First-principles data

rev-vdW-DF2 predicts that surface decomposition of Si2Cl6* to SiCl2SiCl3* + Cl* on the Si termination of Mo5Si3(110) has a breaking Si-Cl bond distance at the TS of 2.22 Å, an abs(ν_imag) at the TS, rigid slab of 30 cm-1, a net charge on the adsorbate at the saddle point (Bader partitioning) of -0.29 e and a zero-point vibrational energy correction to the forward reaction barrier of -0.02 eV.
hybrid DFT (HSE06) predicts that a Mn interstitial defect in Al7GaN8 (No. 8) (chemically ordered alloy) has a Mn–N nearest-neighbour bond length for charge -2 of 1.87 Å.
transition-state theory on PBEsol with r²SCAN+rVV10's prefactor gives an adsorbed Bi monomer at a type-B step (triangular microfacet) on Au(111) (remark: the same calculation in r2SCAN+rVV10 missed its lab check on barriers) a hopping rate per path along the step edge, at its foot, at 25 °C of 17000 s⁻¹, a hopping rate per path along the step edge, at its foot, at 100 °C of 640000 s⁻¹, a hopping rate per path along the step edge, at its foot, at 250 °C of 3.9e+07 s⁻¹ and a hopping rate per path along the step edge, at its foot, at 400 °C of 3.8e+08 s⁻¹.
r²SCAN with semicore states predicts that a Zn atom (bonded to 4 O at 1.84 to 2.14 Å) in non-crystalline Ga-Zn oxide of metal composition Ga:Zn = 1:2 (quenched, defect-free, sample ID 7) (remark: such values missed their lab check; a learned potential made the glass; the sign means little, as η is near 1) has a QCC C_Q for Zn-67 of 27.1 MHz.
r²SCAN+rVV10//rev-vdW-DF2 predicts that SiHCl3(ads) → SiCl3(ads) + H(ads) on Si-terminated TaSi2(10-12), CH3O-precovered at 7.9 nm⁻² (slab cell with a surface area of 1.53 nm²) (remark: the same calculation in rev-vdW-DF2 missed its lab check on clean surfaces' barriers; the layer has a lower arrangement that the search missed; the surface itself rearranges; counts from the reactant's rearranged layer; the search may have missed a lower arrangement of the layer; may include a further rebuilding of the surface; the barrier may be too low, as DFT didn't follow the whole path) has a transition-state energy referenced to the vapour-phase reactant of 0.18 eV.
DFT-PBEsol gives the band of the rock of CH3 bonded to Si (the highest in wavenumber of 3 such; 3 modes per cell) at the reacting site after the step O-H* + SiMe3(NMe2) → O-SiMe3* + HNMe2 on TiN(111) with one monolayer of O continuing the lattice at the next N sites, every third O carrying H (0.9 nm² per periodic cell) (remark: not checked against measurements; an idealized termination; the product may have lower forms) an infrared band strength per cell for out-of-plane polarisation of 88 km/mol.
ωB97M-V/SMD//B3LYP-D4 predicts that the second intermediate in the aqueous oxidation of the Al-N bond of AlCl2(H2O)-NH2 (a cluster model of AlN) by Br2 (3 further explicit waters, etchant at 1 mol/L, multistep oxidation; at this point: with the bond whole and no new group other than water on the metal after the oxidant has split) has a Wiberg bond index of the Al–N bond to the leaving group of 0.33, an IAO atomic charge at the Al centre of 1.19 e and a partial charge on the leaving nitrogen from intrinsic atomic orbital analysis of -0.68 e.
RPBE//rev-vdW-DF2 gives CH3OH* → CH3O* + H* on Ru(0001) precovered with 5.9 C2H5/nm² (slab cell with a surface area of 1.02 nm²) a reverse barrier referenced to the products adsorbed separately of 1.04 eV and a transition-state energy referenced to the vapour-phase reactant of 1.62 eV.
rev-vdW-DF2 predicts that the reaction Rh(EtCp)(chd)* → Rh(cyclo[CH2CHCHCHCHCH])(EtCp)* + H* on Rh(211) precovered with 1.1 (EtCp) per nm² (1.78 nm² cell, chd: 1,3-cyclohexadiene) (remark: this method missed its lab check on clean surfaces' barriers) has a transition-state energy referenced to the vapour-phase reactant of -2.66 eV and a ΔEa,app (covered − clean), with gas-phase reference states of 0.42 eV.
ωB97M-V/SMD//B3LYP-D4 predicts that the second transition state in the aqueous cleavage of the Si-Sb bond of SiH2(OH)-SbH2 (a cluster model of antimony-doped silicon) by HF2⁻ with NH4⁺ (3 further explicit waters, etchant at 1 mol/L, its parts already together, associative path; at this point: Si-Sb breaks) has a Wiberg bond index of the Si–Sb bond to the leaving group of 0.30, an IAO atomic charge at the Si centre of 1.33 e and a partial charge on the leaving antimony from intrinsic atomic orbital analysis of -0.46 e.
PBEsol on HSE06 geometries gives Ga on Al's site next to interstitial O in α-Al2O3 (R-3c) (charge -1, spin 1/2, about C1 symmetry, nucleus: O with 3 Al at 1.85 to 1.98 Å and 1 O at 1.86 Å, part of the defect and with the most spin) (remark: this charge is never the stable one) a ¹⁷O A_iso of -42.7 MHz, a uniaxial hyperfine constant b of the oxygen-17 nucleus (A∥ = a + 2b) of -79.0 MHz, a ¹⁷O quadrupole coupling constant of -5.28 MHz and a local spin population from Voronoi analysis of 0.453 electrons.
r²SCAN ΔSCF predicts that the Si-P pair (Si_Hf–P_Si) in HfO4Si (No. 141) (charge -1, atom: O with 1 P at 1.50 Å and 1 Hf at 2.19 Å, 1.5 Å from the defect) (remark: such values missed their lab check) has an O 1s core-level shift relative to the perfect crystal of -0.22 eV, an initial-state component of the oxygen 1s XPS chemical shift, referenced to the defect-free host of -0.40 eV and a ΔEB(O 1s) due to final-state effects (vs. the pristine host) of 0.18 eV.
r²SCAN+rVV10 predicts that Pca2₁ ZrO2 with 6.25% Er on cation sites, compensated by vacancies on 1.56% of O sites ((111) film, 0% biaxial strain, one Zr30Er2O63 SQS, lowest-barrier unconstrained switching path found, 32 f.u.) (remark: not checked against measurements) has an energy barrier to polarisation reversal, ΔEb of 28.3 meV per formula unit.
TASK on r²SCAN geometries predicts that MgZnO2 (Pmc21) with Cl on 3.12% of the O sites (1.3×10²¹ cm⁻³) (ordered alloy, periodic array of neutral dopants, site beside 2 Mg and 2 Zn, at the undoped r2SCAN lattice, site symmetry m, no spin-orbit coupling) (remark: the same calculation in HSE06 missed its lab check; another form is close in energy, and other methods may prefer it) has an absorption-edge blueshift of the pristine host in the rigid-band approximation (RBA) at equivalent electron doping of 1.032 eV, a rigid-band conductivity effective mass of the pure host at the same free-electron density of 0.515 m_0 and a bare plasma frequency ωp of the pristine host under rigid-band n-type doping to the same carrier density of 1.88 eV.
HISS gives interstitial O near the a-Al2O3/a-SiO2 interface (5.6 Å into the amorphous SiO2 from interface 1, bonded to 1 O + 1 Si at charge +1, bonded to 2 Si at charge -2, Fermi level at the VBM of amorphous Al2O3, against O2 molecules) (remark: one site in one model; not checked against measurements) an E_f (q = -2) of 8.48 eV.
PBEsol with a finer k-mesh on r²SCAN+rVV10 geometries gives a short-circuited metal-insulator-metal stack (metal: Pd(111), insulator: wurtzite Zn0.67Mg0.33O(0001)) (MFM stack with abrupt interfaces, single-domain FE of 8 cation layers, lower-fraction cation in ordered zigzag chains, FCC palladium strained to the FE lattice) (remark: the same calculation in r2SCAN+rVV10 missed its lab check; sensitive to spin; includes any change in the interface's bonding) a change in electron Schottky barrier height on polarization reversal (P away from minus toward the electrode) of -0.21 eV.
ωB97X-D3(BJ) predicts that the gas-phase protolysis SiH(OCH3)3 + H2 → SiH2(OCH3)2 + CH3OH has a Si–O bond distance (reacting bond, first reactant) of 1.63 Å, a BO_Mayer(Si–O) of the reacting bond in reactant 1 of 1.19, an atomic charge of Si in the first reactant from Hirshfeld population analysis of 0.50 e, a length of the reacting H–H bond in the second reactant of 0.76 Å and a MBO of the reacting H–H bond in reactant 2 of 1.00.
optB88-vdW//rev-vdW-DF2 gives *SiBr2CH3 → *SiBrCH3 + *Br over Mo(110) (remark: not checked against measurements) a reaction energy E_rxn, non-interacting separate adsorbates of -1.87 eV.
CCSD(T)//ωB97X-D3(BJ) gives the gas-phase dissociative electron attachment e⁻ + Nb(OEt)2 → Nb(OEt)⁻ + OEt (remark: not checked against measurements; a structure keeps a stray imaginary mode) a thermodynamic energy threshold E_thr at 0 K of 4.55 eV.
HSE06 ΔSCF on r²SCAN geometries predicts that the H-vacancy pair (H_i–V_B) in h-BN (No. 194) (at the measured lattice, charge -2, atom: B with 4 N at 1.53 to 1.64 Å, 3.0 Å from the defect) (remark: such values missed their lab check, which had only other elements) has a B 1s core-level shift relative to the perfect crystal of -1.70 eV.
rev-vdW-DF2 predicts that SiHCl2 adsorbed on Si-terminated PtSi(011) (axes b < a < c) precovered with 3.8 CH2CHCH2 per nm² (slab cell with a surface area of 1.58 nm²) has a sum of net atomic Bader charges over the adsorbate of -0.23 e, a ΔWF on adsorption of 0.36 eV and a highest unscaled harmonic adsorbate frequency ω_max of 2131 cm-1.
rev-vdW-DF2 predicts that CO2* → CO* + O* on Ir(211) at a CO precoverage of 7.3 nm⁻² (slab cell with a surface area of 1.09 nm²) (remark: this method missed its lab check on clean surfaces' barriers; the layer rearranges into a higher form than its reference, and a lower one may exist; the layer has a lower arrangement that the search missed; the barrier may be too high, as the path starts above the reactants' lowest state; counts from the reactant's rearranged layer) has a reverse barrier referenced to the products adsorbed separately of 1.58 eV.
ωB97X-D3(BJ) predicts that the gas-phase reaction HfCp2Cl2 + Si(NH2)4 → Hf(NH2)CpCl2 + Si(NH2)3(cyclo[CHCHCHCHCH]) (second reactant: a molecular model of an amino group; surface modeled: silicon nitride) has a new Hf–N bond length in the first product of 2.02 Å, a first-product Mayer bond order for the newly created Hf–N bond of 1.19, a Hirshfeld charge of Hf in the first product of 0.59 e, a length of the newly formed Si–C bond in the second product of 1.91 Å, a Mayer bond index for the Si-C bond formed in the second product of 0.92 and a Hirshfeld atomic charge of Si in the second reaction product of 0.45 e.
DFT (r2SCAN) predicts that an O atom (bonded to 3 In and 1 Zn; 2.79 Å from the defect) at interstitial H (charge -1; as a hydroxyl; nearest metals Zn at 2.5 Å, In at 2.7 Å, In at 2.9 Å, In at 2.9 Å and In at 3.1 Å) in non-crystalline In-Zn oxide of metal composition In:Zn = 5:1 (remark: not checked against measurements; a learned potential made the glass; it may ionize in a larger cell; metals trap two of the electrons, and in HSE06 such forms are almost never as stable as charge +1; includes a lasting rearrangement of the glass; without the cell's charged background, about 0.2 eV higher per unit of positive charge; with the core hole its sign may differ) has an initial-state chemical shift of the O 1s binding energy from its mean in the defect-free film of 0.17 eV and an initial-state ΔBE(O 1s) vs. the same atom without the defect of 0.02 eV.